formula, symmetry, method, K0 [GPa]
C1 Fe2 Ga2 La1, P4/mmm, r²SCAN, 117
Ir1 S6 Ti2, C2/m, r²SCAN+rVV10, 43
La2MnZnN, P4/mmm, r²SCAN, 80
Ru4 V1 Zr3, P4/mmm, r²SCAN, 200
Mo2 Si1, I4/mcm, r²SCAN, 260
VMnCoGa, P-43m, r²SCAN, 96
Au5 Ge1 Sb4, I4/mmm, r²SCAN, 92
SrGeF, R-3m, r²SCAN, 60
B2 Ca3 O6, R3̄c, r²SCAN, 97
Co1 Ni1 Y2 Zn1, Imm2, r²SCAN, 88
ordered Ba₀.₅Sr₀.₅Zn, R3m, r²SCAN+rVV10, 17
Ba1 O10 P2 V2, P2₁/c, r²SCAN+U, 79
Mn1 Pt2 Sr2, Immm, r²SCAN, 68
Al2 B2 Ca1 O7, R32, r²SCAN, 101
Ir1 Mg4 Zn1, I4/mcm, r²SCAN, 65
ordered AuGa₁.₅Al₀.₅, P4̄m2, r²SCAN, 94
Cl3 Fe1, P312, r²SCAN+U+rVV10, 20
kesterite-type Ag₂ZnGeS₄, -, r²SCAN, 66
In1 Rh1 Ru1 Ti1, F4̄3m, r²SCAN, 207
Ag1 Ca4 Cu1 N2, Amm2, r²SCAN, 55
Sc6 Se5 Si1, C2/m, r²SCAN, 83
Bi3 Te1 Y4, I4/mmm, r²SCAN+rVV10, 63
Sc(O2)(PO4), P21/c, r²SCAN, 60
Al1 Co2 Hf2 Pt2 Zn1, P4̄m2, r²SCAN, 179
NdBO3, Pnma, r²SCAN, 124
C₅H₁₃KN₂O₉P₂, P1̄, r²SCAN+rVV10, 27
Sc5 Te6, C2/m, r²SCAN+rVV10, 56
Al1 Ge1 Ni1, F4̄3m, r²SCAN, 137
As2 Hg1, P3̄m1, r²SCAN+rVV10, 27
Bi1 Sb3 Se2 Y6, C2/m, r²SCAN+rVV10, 69
Y2Rh3Ir2B4, Fmmm, r²SCAN, 209
Ga5 Ru6 V1, Immm, r²SCAN, 237